Simulation summary

Calculations on substitutional In on the Nb site in B-niobium(V) oxide with DFT-HSE06 (remark: further charges may be stable) yield a zero-phonon line energy E_ZPL for capture of an electron by the defect with charge -1 of 2.77 eV, a Franck-Condon shift d_FC for capture of an electron by a center of charge -1 of 1.65 eV, a ⟨ħω⟩ (e⁻ capture, initial q = -1) of 51 meV, a lower bound on the Huang–Rhys factor S for electron capture in charge state -1 of 32.3, a classical activation energy for non-radiative electron capture by a centre of charge -1 of 0.19 eV and a peak photon energy emitted if electron capture by the -1 charge state is radiative of 1.13 eV.